Computed values

We ran r2SCAN on the (10-10) surface of Ti3Nb3GeSi2 (space group P-62m, #189) (17.7 Å thin film) and found that its mean nearest-neighbour (NN) spacing is 2.592 Å, its slab thickness d between the centres of the outermost atoms is 16.29 Å and its shortest interatomic distance d_min is 2.512 Å.
We ran r2SCAN on the (10-11) surface of hexagonal close-packed ruthenium (10.2 Å thin film) and found that its mean nearest-neighbour (NN) spacing is 2.578 Å, its slab thickness d between the centres of the outermost atoms is 8.343 Å and its shortest interatomic distance d_min is 2.521 Å.
We ran HSE06 on the (11-20) surface of LiTl2GaF6 (space group P-3m1, #164) (8.8 Å thin film) and found that its mean nearest-neighbour (NN) spacing is 2.038 Å, its slab thickness d between the centres of the outermost atoms is 8.595 Å and its shortest interatomic distance d_min is 1.848 Å.
We ran r2SCAN on the (10-11) surface of Co5Te6 (space group R-3, #148) (16.2 Å thin film) and found that its mean nearest-neighbour (NN) spacing is 2.498 Å, its slab thickness d between the centres of the outermost atoms is 15.15 Å and its shortest interatomic distance d_min is 2.383 Å.
When the (001) surface of Al2MoO6 (space group P4_2/mnm, #136) (12.9 Å thin film) is calculated with HSE06, the mean nearest-neighbour (NN) spacing is 1.842 Å, the slab thickness d between the centres of the outermost atoms is 11.35 Å and the shortest interatomic distance d_min is 1.737 Å.
When the (100) surface of trirutile nickel tantalate (4.7 Å thin film) is calculated with HSE06, the mean nearest-neighbour (NN) spacing is 1.873 Å, the slab thickness d between the centres of the outermost atoms is 4.399 Å and the shortest interatomic distance d_min is 1.803 Å.
When a (10-10) slab of Mg3RhCu2In3 (roughly 13 angstroms thick, using the ordered phase's crystallographic axes, outermost indium atoms replaced by cadmium) is calculated with PBEsol, the mean nearest-neighbour (NN) spacing is 2.682 Å, the out-of-plane distance between the outermost atoms is 11.43 Å and the nearest-neighbor distance between a substituted site and the rest of the film is 2.669 Å.
We ran r2SCAN on the (100) surface of Ti5Cr (space group Cmmm, #65) (4.5 Å thin film) and found that its mean nearest-neighbour (NN) spacing is 2.477 Å, its slab thickness d between the centres of the outermost atoms is 2.904 Å and its shortest interatomic distance d_min is 2.301 Å.
We ran PBEsol on the (010) surface of MnCoAlB2 (space group Amm2, #38) (7.2 Å thin film) and found that its mean nearest-neighbour (NN) spacing is 1.976 Å, its slab thickness d between the centres of the outermost atoms is 5.844 Å and its shortest interatomic distance d_min is 1.734 Å.
When the (110) surface of Ca2AuGa (space group Fm-3m, #225) (7.6 Å thin film) is calculated with r2SCAN, the mean nearest-neighbour (NN) spacing is 3.067 Å, the slab thickness d between the centres of the outermost atoms is 5.206 Å and the shortest interatomic distance d_min is 2.922 Å.
When the (001) surface of Ta3WRu2 (space group Imma, #74) (13.4 Å thin film) is calculated with r2SCAN, the mean nearest-neighbour (NN) spacing is 2.688 Å, the slab thickness d between the centres of the outermost atoms is 11.24 Å and the shortest interatomic distance d_min is 2.561 Å.
When the (100) surface of TiV6Mn2 (space group C2/m, #12) (4.4 Å thin film) is calculated with r2SCAN (remark: doubtful), the mean nearest-neighbour (NN) spacing is 2.583 Å, the slab thickness d between the centres of the outermost atoms is 3.502 Å and the shortest interatomic distance d_min is 2.515 Å.